DFT-PBEsol run on Al5 N1 P1 Sb3 (space group Cm, no. 8) finished: formation energy per atom = -0.25 eV atom⁻¹
DFT (r2SCAN) run on C3 Ta1 Ti3 (space group Cmcm, no. 63), +1.6% biaxial strain in the (010) plane, other dimensions held finished: DOS within ~0.4 eV of E_F = 0.362 states/eV per atom, average in-plane normal stress (+ tensile, − compressive) = 8.480 GPa
PET-MAD-S 1.6 (machine-learned potential) run on Ge5 In2 Sn3 Sr4 Zn6 (space group Fmm2, no. 42) finished: mean atomic volume = 23.1 Å^3/atom
DFT (r2SCAN) run on C2 Ga1 Mo3 (space group P63/mmc, no. 194) finished: DOS within ~0.4 eV of E_F = 0.651 states/eV per atom